At the SevenNet-0+D3(BJ) (machine-learned potential) level, Ga2InO6Sc (space group #8) shows a formation energy from the elements of -2.22 eV/atom.

At the DFT-LDA level, Ta2WGe6 (space group C222) shows a formation energy from the elements of -0.21 eV/atom.

At the WC level, N5NbTa4 (space group #187) (remark: doubtful: it includes the strain energy of another functional's geometry) shows a formation energy from the elements of -1.36 eV/atom.

According to rev-vdW-DF2, GeSb2S4 (space group R3m) has a formation energy from the elements of -0.31 eV/atom.

At the PET-OMAD-S (machine-learned potential) level, Ge5Si4Zr (space group #119) shows a formation energy from the elements of 0.13 eV/atom.

At the BLYP level, Mn2Ni5Pt (space group #123) (remark: doubtful: it includes the strain energy of another functional's geometry) shows a formation energy from the elements of -0.13 eV/atom.

At the GGA-PBEsol level, B2 WMo (space group Pm-3m) (remark: doubtful: it includes the strain energy of another functional's geometry) shows a formation energy from the elements of -0.01 eV/atom.

According to GGA-PBEsol, InGaAs2 (space group Pm) has a formation energy from the elements of -0.23 eV/atom.

According to GGA-PBEsol, Al4Cu2IrNi (space group #25) has a formation energy from the elements of -0.51 eV/atom.

According to GGA-PBE, HfZrTi2O8 (space group Pmm2) (remark: doubtful: it includes the strain energy of another functional's geometry) has a formation energy from the elements of -3.13 eV/atom.

According to MACE-MPA-0 (machine-learned potential), MoS3TeW (space group #187) (remark: doubtful: it includes the strain energy of another functional's geometry) has a formation energy from the elements of -0.62 eV/atom.

According to MACE-MPA-0 (machine-learned potential), GeNi3Si2Ti3 (space group #189) has a formation energy from the elements of -0.74 eV/atom.

According to PET-OMAD-S (machine-learned potential), Br2IRbSn (space group #123) has a formation energy from the elements of -1.19 eV/atom.

According to PET-OMat-S (machine-learned potential), YTi2Si2 (space group P-3m1) has a formation energy from the elements of -0.40 eV/atom.

According to SevenNet-0 (machine-learned potential), O8PbSiSn2 (space group #3) has a formation energy from the elements of -1.59 eV/atom.

According to GGA-PBE, C2Ge7Sn3 (space group #8) has a formation energy from the elements of 0.46 eV/atom.

According to WC, cobalt arsenide (CoAs) (space group #186) (remark: doubtful: it includes the strain energy of another functional's geometry) has a formation energy from the elements of 0.08 eV/atom. As measured, CoAs (Pnma) has a formation enthalpy of -56.9 kJ/mol.

At the MACE-MPA-0 (machine-learned potential) level, rutile-type zirconia shows a formation energy from the elements of -3.48 eV/atom. When ZrO2 (baddeleyite, P21/c) is measured, the formation enthalpy is -1097.5 kJ/mol (298.15 K).

At the GGA-PBE level, AgCu5Sn2 (space group #6) (remark: doubtful: it includes the strain energy of another functional's geometry) shows a formation energy from the elements of 0.08 eV/atom.

At the r²SCAN level, GeHfPd (space group #129) shows a formation energy from the elements of -0.32 eV/atom.

According to PET-OMat-S (machine-learned potential), spinel cadmium chromium sulfide (space group #227) has a formation energy from the elements of -0.71 eV/atom.

At the GGA-PBE level, CoNiRuSi6 (space group #44) (remark: doubtful: it includes the strain energy of another functional's geometry) shows a formation energy from the elements of -0.38 eV/atom.

According to r²SCAN, C15 HfZn2 (space group Fd-3m) has a formation energy from the elements of -0.25 eV/atom.

At the MACE-MPA-0 (machine-learned potential) level, AlFePtRh (space group #47) shows a formation energy from the elements of -0.59 eV/atom.